Simulation summary

Q: What does DFT-LDA give for a sheet of HgSnSe₃ (P3m1, no. 156) (1-layer)?
A: The calculated electronic band gap is 0.00 eV.

Q: What does DFT (PBEsol) give for a sheet of TaSnTe2Se2?
A: The calculated electronic band gap is 0.00 eV.